Computed values

Compound & Case & Functional & Remark & Result \\
\hline
F-terminated amorphous HfO2 (6.7 F nm⁻²) & reaction HfCl4 → HfCl3* + Cl*, surface cell area 1.19 nm², p = 10 Pa & transition-state theory on optB88-vdW//r2SCAN+rVV10 & r2SCAN+rVV10 missed its lab check on sticking probabilities; a lower path may exist; an unconfirmed saddle; includes a rearrangement of the surface; one patch of a glass that a learned potential made; the product can fall back, so it assumes a further step that takes 1 s; the saddle may be that of another motion; the slab has a lower form; with estimated vibrations & log₁₀ of the net reaction rate per surface site (s⁻¹) at 150 °C, side reactions ignored 0.8; log₁₀ of the net reaction rate per surface site (s⁻¹) at 250 °C, side reactions ignored 0.6; log₁₀ of the net reaction rate per surface site (s⁻¹) at 350 °C, side reactions ignored -0.7; log₁₀ of the net reaction rate per surface site (s⁻¹) at 450 °C, side reactions ignored -2.4 \\
W (110), bare & reaction MoCl5 → MoCl4* + Cl* at a full inhibitor layer of pinacolborane (bound by HBpin → BC6H12O2* + ½ H2; 2.7 per nm²), surface cell area 1.48 nm², p = 10 Pa & transition-state theory on r2SCAN+rVV10 & not checked against measurements; each molecule is taken to wait as the bound ion; from a constrained structure, not a true saddle; the adsorbed precursor is ionized, so this holds only at about one per cell; the inhibitors move aside, over an unknown barrier; the rate leaves out the wait in a deeper state, so may be far too fast; the top may be a constrained point on the way into the layer; with estimated vibrations & log₁₀ of the net reaction rate per surface site (s⁻¹) at 250 °C, side reactions ignored 1.3; log₁₀ of the net reaction rate per surface site (s⁻¹) at 400 °C, side reactions ignored 3.6; log₁₀ of the net reaction rate per surface site (s⁻¹) at 550 °C, side reactions ignored 4.0 \\
bare TiN(100) surface & reaction Ru(tmm)(CO)3 → Ru(tmm)(CO)2* + CO* (Ru(tmm)(CO)3 = tricarbonyl(trimethylenemethane)ruthenium) at a full inhibitor layer of iodoethane (bound by EtI → C2H5* + I*; 1.7 per nm²), surface cell area 1.78 nm², p = 10 Pa & transition-state theory on r2SCAN+rVV10 & not checked against measurements; an unconfirmed saddle; its electronic state is in doubt; the product can fall back, so it assumes a further step that takes 1 s; with estimated vibrations & log₁₀ of the net reaction rate per surface site (s⁻¹) at 150 °C, side reactions ignored -1.7; log₁₀ of the net reaction rate per surface site (s⁻¹) at 250 °C, side reactions ignored -0.5; log₁₀ of the net reaction rate per surface site (s⁻¹) at 350 °C, side reactions ignored -2.1 \\
Ru (0001), bare & reaction [C4H6O2]H* + RuO4 → [C4H6O2]ORuO2(OH)* at a full inhibitor layer of butanoic acid (bound by nPrCOOH → C4H7O2* + ½ H2; 6.3 per nm²), less one molecule per cell,, surface cell area 1.57 nm², p = 10 Pa & transition-state theory on r2SCAN+rVV10 & not checked against measurements; an unconfirmed saddle; the adsorbed precursor is ionized, so this holds only at about one per cell; with estimated vibrations & log₁₀ of the net reaction rate per surface site (s⁻¹) at 150 °C, side reactions ignored -7.9; log₁₀ of the net reaction rate per surface site (s⁻¹) at 250 °C, side reactions ignored -6.4; log₁₀ of the net reaction rate per surface site (s⁻¹) at 350 °C, side reactions ignored -5.4 \\